First-principles data

| formula | space group | case | theory | result |
|---|---|---|---|---|
| ThH2I2 | R-3m | - | r2SCAN+rVV10 | distance between the nearest thorium and hydrogen atoms 2.32 angstrom; distance between the nearest hydrogen and iodine atoms 2.82 angstrom |
| Cu2CdGeSe2S2 | C2 | (001) surface, ending in half a plane of Cd over Se, from the bulk band edges | HSE | E_vac − E_VBM 5.40 eV |
| zinc metagermanate ilmenite | - | nitrogen on the oxygen site (N_O), in the growth that favours it most | r2SCAN with HSE06 band edges | E_form (E_F at midgap) 2.91 eV |
| CaRh₂Si₂ | I4/mmm, No. 139 | (101) facet, outermost layer a half layer of Ca, subsurface Rh | r²SCAN | surface energy γ 1.78 J m-2 |